1. ordered AlSe0.5S0.5 (Cm, monoclinic): HSE06+D3(BJ) computed band gap 2.25 eV